DFT results

rhombohedral SnGeSeTe [R3m], Sb_Te center, site fraction 1/7
functional: PET-MAD-S 1.6 (machine-learned potential)
energy of substitution: 0.6 eV

trigonal SnGe [P3m1], Mn_Sn center, site fraction 1/18
functional: PBE
remark: doubtful
energy of substitution: 1.3 eV

Tl3VS4 [I-43m], I substituting for S, 1 in 16
functional: PBE
remark: doubtful: it includes the strain energy of another functional's geometry
energy of substitution: 0.6 eV

tetragonal TiZr₃N₄ [P4/mmm], Pb_Zr center (site 1 of 2), 1-in-12 doping, with +0.75% equibiaxial strain parallel to (001)
functional: PBE
energy of substitution: 7.1 eV

monoclinic InAlNa₂Si₄O₁₂ [C2], Sr_Na center (site 2 of 2), site fraction 1/4
functional: PBE
energy of substitution: 0.3 eV

orthorhombic AlGa₃As₃Sb [Amm2], Cd_Al center, site fraction 1/4
functional: PBEsol
energy of substitution: 0.9 eV

rhombohedral Al₂GaInO₆ [R3], Cd_In center, site fraction 1/4
functional: WC
remark: doubtful: it includes the strain energy of another functional's geometry
energy of substitution: 3.1 eV

rhombohedral Mg₂GeSiO₆ [R3], Ga_Mg center (site 2 of 2), site fraction 1/8
functional: PET-OMat-S (machine-learned potential)
energy of substitution: 3.8 eV